According to ωB97M-V//ωB97X-D3(BJ), the gas-phase dissociation Sn(iPr)(NMe2)3⁻ → Sn(iPr)(NMe2)2⁻ + NMe2 (remark: not checked against measurements) has a 0 K dissociation energy of 0.54 eV.
At the ωB97M-V//ωB97X-D3(BJ) level, the gas-phase reaction SF2Cl⁻ → SF2⁻ + Cl (remark: not checked against measurements) shows a 0 K dissociation energy of 3.12 eV.
At the ωB97M-V//ωB97X-D3(BJ) level, the gas-phase dissociation IrH(CO)2⁺ → IrH(CO) + CO⁺ (remark: not checked against measurements) shows a 0 K dissociation energy of 8.30 eV.
According to ωB97M-V//ωB97X-D3(BJ), SO⁺ formation from gaseous SO2⁺ by neutral loss of O (remark: not checked against measurements) has a 0 K dissociation energy of 3.44 eV.